DFT results

With r²SCAN on HSE06 geometries, we obtain for a defect pair of a substitutional Ti impurity at the Hf site and the O vacancy in monoclinic HfO2 (charge +1, spin 1/2, on the O site with 3 Hf at a mean 2.08 Å, about C1 symmetry, nucleus: O with 1 Ti at 2.12 Å and 3 Hf at 2.13 to 2.21 Å, 2.12 Å from the atom with the most spin) a C_Q(¹⁷O) of 0.41 MHz and a Voronoi spin population of the atom of 0.016 electrons.
Calculations on a substitutional Ge impurity at the Si site in α-quartz O2Si (charge -1, spin 1/2, about C1 symmetry, nucleus: O with 1 Si at 1.58 Å and 1 Ge at 1.81 Å, 1.81 Å from the atom with the most spin) with r²SCAN on HSE06 geometries (remark: a lower, rearranged state exists) yield a C_Q(¹⁷O) of -5.85 MHz and a Voronoi spin population of the atom of 0.024 electrons.
With r²SCAN on HSE06 geometries, we obtain for the O vacancy in corundum (Al2O3) (charge -1, spin 1/2, about C1 symmetry, nucleus: O with 4 Al at 1.82 to 1.97 Å, 1.89 Å from the atom with the most spin) (remark: this charge is never the stable one) a C_Q(¹⁷O) of 2.25 MHz and a Voronoi spin population of the atom of 0.044 electrons.
Calculations on Mg on Zr's site in monoclinic ZrO2 (P21/c) (charge -1, spin 1/2, about C1 symmetry, nucleus: O with 1 Mg at 2.18 Å and 2 Zr at 2.20 to 2.25 Å, with the most spin) with r²SCAN on HSE06 geometries (remark: this charge is never the stable one) yield a C_Q(¹⁷O) of -13.8 MHz and a Voronoi spin population of the atom of 0.800 electrons.
Calculations on interstitial F in InGaZnO4 (P2/m) (Ga and Zn ordered in rows, charge +2, spin 3/2, about Cs symmetry, nucleus: O with 2 Ga at 1.84 to 2.09 Å and 1 Zn at 2.24 Å, 5.75 Å from the atom with the most spin, mean of 2 alike) with r²SCAN on HSE06 geometries yield a C_Q(¹⁷O) of -6.59 MHz and a Voronoi spin population of the atom of 0.500 electrons.
With DFT-HSE06, we obtain for Pt on Zn's site in wurtzite ZnO (P63mc) (charge +1, spin 1/2, about Cs symmetry, nucleus: O with 4 Zn at 1.97 to 1.98 Å, 5.2 Å from the atom with the most spin, mean of 2 alike) a C_Q(¹⁷O) of 0.15 MHz, a quadrupole asymmetry parameter of 0.69, a Voronoi spin population of the atom of 0.006 electrons and a site-projected net spin of p character (PAW sphere) of 0.005 electrons.